Calculated properties

ZnMg3 (P-6m2) | r²SCAN | ρ 2.824 g/cm3 | mean distance to the closest neighbouring atom 2.910 Å | lattice parameter a 3.131 Å | cell length c 9.577 Å | mean bond length between the Mg site and its 12 nearest neighbours 3.095 Å; vs observed: ZnMg3 (amorphous): density 2.65 g/cm³ (metallic glass)